Simulation summary

Within DFT-PBEsol, TaW2N3(10-10) surface in P-62c (4.3 Å film) is found to have an electronic DOS in a window of about ±0.2 eV centered on the Fermi energy of 0.515 states/eV per atom.